When the recoil ejection of SiCl from the surface of chlorine-terminated Si0.5Ge0.5 (100) in the 2×1 reconstruction with singly capped dimer atoms (kick 25° from the outward normal at a random open azimuth to the group SiCl as a whole, which has 3 Si-Ge bonds to the surface and whose Si lies 2.03 Å below the highest atom, 1.22 nm² cell at 0 K, one trajectory after a recoil of 7.851 eV) is calculated with r2SCAN molecular dynamics, the kinetic energy of SiCl along the surface normal at t = 12.3 fs is 5.50 eV, the kinetic energy of SiCl along the surface normal at t = 26.2 fs is 3.56 eV, the kinetic energy of SiCl along the surface normal at t = 43.06 fs is 2.19 eV, the kinetic energy of SiCl along the surface normal at t = 63.68 fs is 1.83 eV, the kinetic energy of SiCl along the surface normal at t = 86.32 fs is 1.54 eV and the kinetic energy of SiCl along the surface normal at t = 109.57 fs is 1.29 eV.